DFT results

DFT-r2SCAN predicts that a Zn atom (bonded to 5 O and 1 H; to 6 O without the defect; 2.02 Å from the defect) at an O vacancy holding one H (charge -1; as H on metal; the missing O was bonded to 1 In, 2 Ga and 1 Zn; nearest metals Ga at 2.0 Å, Zn at 2.0 Å, Ga at 2.2 Å, In at 2.4 Å and Zn at 3.3 Å) in amorphous InGaZnO4 (remark: such values missed their lab check; a learned potential made the glass; it may ionize in a larger cell; metals trap two of the electrons, and in HSE06 such forms are almost never as stable as charge +1) has a quadrupole coupling C_Q of ⁶⁷Zn of -11.0 MHz and a field-gradient asymmetry η of 0.51.